Computed values

According to DFT-PBE, monoclinic PbSnSi<sub>4</sub>Ge<sub>6</sub> (space group Cm, No. 8) has a formation energy referenced to the Imm2 phases of SnSi<sub>2</sub>Ge<sub>3</sub> and PbSi<sub>2</sub>Ge<sub>3</sub> of 1.518 meV per atom.